Calculated properties

Task: estimate the transition-state theory on r2SCAN+rVV10 result for the reaction SiH3(NSi2H6) → SiH2(NSi2H6)* + H* at a full inhibitor layer of butanethiol (bound by BuSH → C4H9S* + ½ H2; 5.6 per nm²), less one molecule per cell, on clean TiN(100) (1.78 nm² cell, gas at 10 Pa) (remark: not checked against measurements; its electronic state is in doubt; the reference layer relaxed to a lower form; with estimated vibrations).
Answer: Arrhenius activation energy of the surface reaction starting from the adsorbed state at 250 °C 1.41 eV, log10(A / s⁻¹) for the reaction from the adsorbed state at 250 °C 8.5 and log10 of the first-order rate constant for reaction of the adsorbed species, in s⁻¹, at 250 °C -5.1

Q: What does r2SCAN+rVV10 give for the reaction WCl4* + H2 → WHCl3* + HCl on amorphous HfO2 (6.7 OH nm⁻²) with co-adsorbed WCl4 and Cl from WCl5 dissociation (1.19 nm² cell) (remark: one patch of a glass that a learned potential made)?
A: The H–Cl separation at the saddle point for the bond that forms is 1.57 Å, the W–H separation at the saddle point for the bond that forms is 1.85 Å, the H-H separation in the transition state, bond broken in the reaction is 0.97 Å, the d_TS(W–Cl) of the bond cleaved in the reaction is 3.13 Å, the TS imaginary frequency (lower bound) is 210 cm^-1 and the zero-point energy correction to the transition-state energy relative to the separated reactants is 0.11 eV.

Task: estimate the r2SCAN+rVV10 result for MoO2Cl2 adsorbed on a full inhibitor layer of CF3C2H4SH (bound by CF3C2H4SH → C3H4SF3* + ½ H2; 5.9 per nm²), less one molecule per cell, on bare (110) face of molybdenum (1.54 nm² cell) (remark: not checked against measurements; it binds more strongly between the inhibitors; the reference layer relaxed to a lower form).
Answer: energy change on adsorption of the intact molecule (negative if bound) -0.46 eV

Q: What does transition-state theory on r2SCAN+rVV10 give for the reaction O-H* + Co(iPr-amd)2 → O-Co(iPr-amd)* + HiPr-amd (Co(iPr-amd)2 = bis(N,N'-diisopropylacetamidinato)cobalt) on methylated amorphous SiO2 (a model of SiOCH), with 2.8 Si-CH3 and 1.4 OH per nm² (1.45 nm² cell, gas at 10 Pa) (remark: not checked against measurements; one patch of a glass that a learned potential made; the slab may have a lower form)?
A: The Arrhenius activation energy for desorption of the gaseous product at 250 °C is 1.12 eV, the log10 of the product desorption prefactor in s⁻¹ (250 °C) is 19.5 and the log10 of the desorption rate constant of the gaseous product in s⁻¹ at 250 °C is 8.7.